When a neutral Th-on-Pd antisite in Th2Pd2In (P4/mbm) (30-atom cell, from the pure elements) is calculated with hybrid DFT (HSE06) (remark: doubtful: it includes the strain energy of another functional's geometry), the formation enthalpy is 4.29 eV.

We ran r2SCAN+D3(BJ)-ATM on a V(Si)[0] center (4-fold site) in strontium copper silicide (SrCuSi3) (I4mm, No. 107) (pure-element reservoirs, 25-atom supercell) and found that its formation enthalpy is 0.86 eV.

We ran PET-OMat-S (machine-learned potential) on a neutral Ca interstitial in K2CaSn2S4 (C2/m) (27-atom cell, from the pure elements) and found that its formation enthalpy is -1.33 eV.

When a V(Sc)[0] center (next to 6 S) in Sc4SbS3 (P63/mmc, No. 194) (pure-element reservoirs, 48-atom supercell) is calculated with hybrid DFT (HSE06) (remark: doubtful: it includes the strain energy of another functional's geometry), the formation enthalpy is 0.84 eV.

We ran DFT (r2SCAN) on a neutral P-on-Al antisite (site 2 of 3) in In3Al3PAs5 (R3) (24-atom cell, from the pure elements) and found that its formation enthalpy is 2.96 eV.

We ran PET-OMAD-S (machine-learned potential) on a V(In)[0] center (site 1 of 5) in In5GaPSb5 (Cm, No. 8) (pure-element reservoirs, 36-atom supercell) and found that its formation enthalpy is 1.89 eV.

We ran BEEF-vdW on a V(Si)[0] center in calcium iridium silicide (Ca2IrSi) (R3m, No. 160) (pure-element reservoirs, 28-atom supercell) and found that its formation enthalpy is 1.92 eV.

When a V(Zn)[0] center (site 2 of 3) in cadmium zinc selenide (Cd5Zn3Se8) (Cm, No. 8) (pure-element reservoirs, 32-atom supercell) is calculated with r2SCAN+D4, the formation enthalpy is 3.63 eV.

We ran AM05 on a La(In)[0] center in lanthanum indium silicide (La2InSi2) (P4/mbm, No. 127) (pure-element reservoirs, 30-atom supercell) (remark: doubtful: it includes the strain energy of another functional's geometry) and found that its formation enthalpy is 0.14 eV.

When an Al(Mg)[0] center in MgAu2ZnAl intermetallic (P3m1, No. 156) (pure-element reservoirs, 30-atom supercell) is calculated with DFT (r2SCAN), the formation enthalpy is 0.45 eV.

When a Se(S)[0] center in Hg4SSe2Te (I-42m, No. 121) (pure-element reservoirs, 32-atom supercell) is calculated with MACE-MPA-0 (machine-learned potential), the formation enthalpy is -0.17 eV.

We ran N12 on a B(i)[0] center in RuCoNiAl intermetallic (I-4m2, No. 119) (pure-element reservoirs, 32-atom supercell) (remark: doubtful: it includes the strain energy of another functional's geometry) and found that its formation enthalpy is -0.75 eV.

We ran PET-OMat-S (machine-learned potential) on a neutral Ge vacancy in YMn2Ge2 (I4/mmm) (25-atom cell, from the pure elements) and found that its formation enthalpy is 2.73 eV.

We ran PET-MAD-S 1.6 (machine-learned potential) on a neutral Si interstitial in GeSi7 (C2/m) (48-atom cell, Ge-rich) and found that its formation enthalpy is 4.00 eV.

When a H(i)[0] center in palladium selenide (Pd3Se8) (R-3, No. 148) (pure-element reservoirs, 44-atom supercell) is calculated with r2SCAN+rVV10 (remark: doubtful: it includes the strain energy of another functional's geometry), the formation enthalpy is 0.73 eV.

We ran DFT-LDA on a neutral Te vacancy in La6BiSb3Te2 (P-1) (36-atom cell, from the pure elements) (remark: doubtful: it includes the strain energy of another functional's geometry) and found that its formation enthalpy is 4.41 eV.

When a neutral Se-on-Te antisite (site 3 of 6) in Mo4SSeTe6 (Cm) (24-atom cell, from the pure elements) is calculated with r2SCAN+SOC (remark: doubtful: it includes the strain energy of another functional's geometry), the formation enthalpy is -0.73 eV.

When a V(Sb)[0] center in Ga4P3Sb (I-42m, No. 121) (pure-element reservoirs, 32-atom supercell) is calculated with SevenNet-0 (machine-learned potential), the formation enthalpy is 1.98 eV.

We ran hybrid DFT (HSE06) on an O(i)[0] center in LaZrNO2 (Pnma, No. 62) (pure-element reservoirs, 40-atom supercell) and found that its formation enthalpy is -0.97 eV.

We ran hybrid DFT (HSE06) on a Cu(As)[0] center in cesium copper arsenide (CsCuAs) (C2/m, No. 12) (pure-element reservoirs, 36-atom supercell) (remark: doubtful: it includes the strain energy of another functional's geometry) and found that its formation enthalpy is 1.74 eV.

We ran hybrid DFT (HSE06) on a V(Ge)[0] center in LaIr2GeSi (I4mm, No. 107) (pure-element reservoirs, 25-atom supercell) (remark: doubtful: it includes the strain energy of another functional's geometry) and found that its formation enthalpy is 3.21 eV.

When a neutral In vacancy in InAl3AsSb3 (Pm) (32-atom cell, from the pure elements) is calculated with hybrid DFT (HSE06) (remark: doubtful: it includes the strain energy of another functional's geometry), the formation enthalpy is 2.77 eV.

We ran vdW-DF-cx on a Ti(Pt)[0] center (next to 2 Pt, 8 Si and 4 W) in titanium tungsten platinum silicide (TiWPt2Si4) (P4/mmm, No. 123) (pure-element reservoirs, 32-atom supercell) (remark: doubtful: it includes the strain energy of another functional's geometry) and found that its formation enthalpy is 0.87 eV.

When a V(O)[0] center in zinc bismuth oxide (ZnBi2O6) (P-31m, No. 162) (pure-element reservoirs, 27-atom supercell) is calculated with hybrid DFT (HSE06) (remark: doubtful: it includes the strain energy of another functional's geometry), the formation enthalpy is 0.50 eV.

When a V(Rh)[0] center (site 1 of 4) in Sc2TaRh9 intermetallic (P4/mmm, No. 123) (pure-element reservoirs, 48-atom supercell) is calculated with DFT (PBEsol), the formation enthalpy is 2.67 eV.

We ran r2SCAN+SOC on a V(Pt)[0] center (site 1 of 4) in Nb2Pt9Al intermetallic (P4/mmm, No. 123) (pure-element reservoirs, 24-atom supercell) (remark: doubtful: it includes the strain energy of another functional's geometry) and found that its formation enthalpy is 1.37 eV.

When a H(i)[0] center in ScHfPt6 intermetallic (P4/mmm, No. 123) (pure-element reservoirs, 32-atom supercell) is calculated with BEEF-vdW (remark: doubtful: it includes the strain energy of another functional's geometry), the formation enthalpy is 0.89 eV.

When a neutral B vacancy in HfZr2B6 (P-31m) (27-atom cell, from the pure elements) is calculated with DFT (r2SCAN), the formation enthalpy is 3.55 eV.

When a neutral Al vacancy (5-fold site) in SrMgAgAl2 (Imm2) (25-atom cell, from the pure elements) is calculated with PET-OMat-S (machine-learned potential), the formation enthalpy is 0.84 eV.

We ran DFT (r2SCAN) on a V(Ir)[0] center in barium iridium oxide (Ba2IrO4) (I4/mmm, No. 139) (pure-element reservoirs, 35-atom supercell) and found that its formation enthalpy is 1.37 eV.

We ran hybrid DFT (HSE06) on a V(Au)[0] center in Sr2CaAu2 intermetallic (P4/mbm, No. 127) (pure-element reservoirs, 40-atom supercell) (remark: doubtful: it includes the strain energy of another functional's geometry) and found that its formation enthalpy is 1.61 eV.

When a neutral Zn-on-Cd antisite (site 2 of 2) in CdZnO2 (R3m) (32-atom cell, from the pure elements) is calculated with PET-OMat-S (machine-learned potential), the formation enthalpy is -0.91 eV.